## Ir2CoMo (Cmcm, orthorhombic)
r²SCAN results
formation energy per atom: -0.24 eV atom⁻¹